DFT results

At the r²SCAN+rVV10 level, the orthorhombic VB(001)/tetragonal ZnCN₂(110) interface (remark: this method failed a lab check: work of separation) shows a separation work of 1.33 J m⁻².
According to r²SCAN+rVV10, the TiO₂(110) [P4₂/mnm]/rhombohedral RbIO₃(112̄0) interface has a separation work of 0.99 J m⁻², a minimum distance across the interface d_min of 2.05 angstrom and a dipole-induced potential shift at the interface of 1.60 eV.
According to r²SCAN+rVV10, the MgCu2-type ZrW₂(111)/trigonal Ge₂Sb₂Te₅(0001) interface (remark: this method failed a lab check: work of separation) has a separation work of 2.83 J m⁻².
At the r²SCAN+rVV10 level, the orthorhombic RbO(011)/hexagonal BN(0001) interface shows a separation work of 0.24 J m⁻², a minimum distance across the interface d_min of 3.24 angstrom and a dipole-induced potential shift at the interface of -0.12 eV.
According to r²SCAN+rVV10, the body-centered cubic W(110)/SnSe(100) [Pnma] interface (remark: this method failed a lab check: work of separation) has a separation work of 2.17 J m⁻².
According to r²SCAN+rVV10, P-3m1 SrMg2N2(0001) on I-42d AgAlSe2(103) has a separation work of 0.67 J m⁻², a minimum distance across the interface d_min of 1.81 angstrom and a dipole-induced potential shift at the interface of -1.88 eV.
At the r²SCAN+rVV10 level, the tetragonal NbAs(103)/orthorhombic Ru₂Si(001) interface shows a separation work of 2.87 J m⁻², a minimum distance across the interface d_min of 2.40 angstrom and an interfacial contact potential of 0.23 eV.
According to r²SCAN+rVV10, the orthorhombic Cd₂GeAs₄(001)/cubic ScN(100) interface has a separation work of 0.54 J m⁻², a minimum distance across the interface d_min of 2.42 angstrom and a dipole-induced potential shift at the interface of 1.15 eV.